Simulation summary

Crystal & Space group & System & Method & Remark & Result \\
\hline
ZrO2/SiO2 gate stack on Si(001) & - & Zr atom (bonded to 6 O at 2.01 to 2.15 Å; bonded to the added O; 3.7 Å into the amorphous ZrO2 from the SiO2/ZrO2 interface nearest the channel's lower face) at interstitial O (charge -2; 3.2 Å into the amorphous ZrO2 from the SiO2/ZrO2 interface nearest the channel's lower face) in a stack & r2SCAN ΔSCF on HSE06 geometries & atoms' shifts narrowly missed their lab check; one small model of the interface; includes a wider rearrangement of the stack; a final state kept from drawing electrons into an empty level & ΔBE(Zr 3d) vs. the interior mean of defect-free amorphous ZrO2 -0.37 eV \\
zircon (ZrSiO4) & - & zirconium–oxygen divacancy, charge 0, atom: Zr with 7 O at 1.97 to 2.24 Å, 3.7 Å from the defect & PBEsol ΔSCF on r2SCAN geometries & such values missed their lab check, which had only other elements & ΔEB(Zr 3d) relative to the perfect crystal -0.27 eV \\
o-Hf0.5Zr0.5O2(100)/a-Al2O3 heterostructure & - & Zr atom (bonded to 6 O at 2.01 to 2.24 Å; 2.4 Å from the defect's centre; 1.5 Å into the orthorhombic Hf0.5Zr0.5O2 from the interface) at an O vacancy (charge +2; at the interface) in a stack & HSE06 ΔSCF & atoms' shifts narrowly missed their lab check; one small model of the interface; the alloy is an ordered stand-in & chemical shift of the Zr 3d line relative to its mean in defect-free orthorhombic Hf0.5Zr0.5O2 0.26 eV \\
amorphous Al2O3 capped with amorphous ZrO2 & - & Zr atom (bonded to 6 O at 2.06 to 2.26 Å; 2.4 Å from the defect's centre; 4.7 Å into the amorphous ZrO2 from the interface) at an O vacancy (charge +2; 5.7 Å into the amorphous ZrO2 from the interface) in a stack & PBEsol ΔSCF on HSE06 geometries & atoms' shifts narrowly missed their lab check; one small model of the interface; includes a wider rearrangement of the stack & ΔBE(Zr 3d) vs. the interior mean of defect-free amorphous ZrO2 0.41 eV; initial-state (IS) core-level shift ΔEIS of Zr 3d, with the mean binding energy inside the defect-free amorphous ZrO2 taken as zero 0.42 eV; final-state shift ΔEFS(Zr 3d) vs. the mean line inside a-ZrO2 without the defect -0.01 eV \\
monoclinic ZrO2 & P21/c & F on O's site next to La on Zr's site, charge 0, on the O site with 3 Zr at 2.05 to 2.16 Å, atom: Zr with 6 O at 2.06 to 2.18 Å and 1 F at 2.19 Å, 2.2 Å from the defect & r2SCAN ΔSCF & such values missed their lab check, which had only other elements & ΔEB(Zr 3d) relative to the perfect crystal 0.30 eV; initial-state Zr 3d binding-energy shift with respect to the pristine crystal 0.27 eV; final-state term of the Zr 3d CLS (referenced to the defect-free bulk) 0.03 eV \\
wurtzite AlN & P63mc & Zr on Al's site next to interstitial N, charge -2, atom: Zr with 6 N at 2.09 to 2.94 Å, part of the defect & HSE06 ΔSCF on r2SCAN geometries & such values missed their lab check, which had only other elements & Zr 3d BE shift referenced to the zirconium-on-aluminum defect with charge +1 -2.41 eV \\
Hf0.5Zr0.5O2/SiO2 gate stack on Si(001) & - & Zr atom (bonded to 6 O at 1.98 to 2.21 Å; 4.4 Å from the defect's centre; 4.9 Å into the amorphous Hf0.5Zr0.5O2 from the SiO2/Hf0.5Zr0.5O2 interface nearest the channel's upper face) at interstitial H (charge +1; 4.9 Å into the amorphous Hf0.5Zr0.5O2 from the SiO2/Hf0.5Zr0.5O2 interface nearest the channel's upper face) in a stack & PBEsol ΔSCF on HSE06 geometries & atoms' shifts narrowly missed their lab check; one small model of the interface; a final state kept from drawing electrons into an empty level & ΔBE(Zr 3d) vs. the interior mean of defect-free amorphous Hf0.5Zr0.5O2 -0.02 eV; initial-state (IS) core-level shift ΔEIS of Zr 3d, with the mean binding energy inside the defect-free amorphous Hf0.5Zr0.5O2 taken as zero 0.03 eV; final-state shift ΔEFS(Zr 3d) vs. the mean line inside a-Hf0.5Zr0.5O2 without the defect -0.05 eV \\
ordered Hf0.5Zr0.5O2 & Pc, #7 & pair made of a missing O atom and Ta at the Hf position, polar orthorhombic phase, Hf and Zr in alternate (001) planes, charge +3, on the O site with 2 Hf at 2.13 to 2.25 Å and 2 Zr at 2.13 to 2.26 Å, atom: Zr with 6 O at 2.02 to 2.24 Å, 2.3 Å from the defect & r2SCAN ΔSCF & such values missed their lab check, which had only other elements & ΔEB(Zr 3d) relative to the perfect crystal 0.44 eV; initial-state Zr 3d binding-energy shift with respect to the pristine crystal 0.44 eV; final-state term of the Zr 3d CLS (referenced to the defect-free bulk) 0.00 eV \\
cubic Y2O3 & Ia-3 & Zr on Y's site next to a vacancy of Y, charge -2, on the Y site with 6 O at 2.28 Å and the Y site with 6 O at 2.25 to 2.33 Å, atom: Zr with 6 O at 1.99 to 2.29 Å, part of the defect & HSE06 ΔSCF on r2SCAN geometries & such values missed their lab check, which had only other elements & Zr 3d BE shift referenced to the zirconium-on-yttrium defect with charge +1 -1.11 eV \\
o-Hf0.5Zr0.5O2(100)/a-SiO2 heterostructure & - & Zr atom (bonded to 6 O at 2.09 to 2.44 Å and 1 Cl at 2.45 Å; bonded to the added Cl; 1.8 Å into the orthorhombic Hf0.5Zr0.5O2 from the interface) at an O vacancy with added Cl (charge -1; 0.6 Å into the orthorhombic Hf0.5Zr0.5O2 from the interface) in a stack & PBEsol ΔSCF on HSE06 geometries & atoms' shifts narrowly missed their lab check; one small model of the interface; the alloy is an ordered stand-in & chemical shift of the Zr 3d line relative to its mean in defect-free orthorhombic Hf0.5Zr0.5O2 -2.01 eV; initial-state part of the Zr 3d CLS referenced to the defect-free o-Hf0.5Zr0.5O2 mean line -1.31 eV; total minus initial-state Zr 3d binding-energy shift, both referenced to the average inside orthorhombic Hf0.5Zr0.5O2 without the defect -0.70 eV \\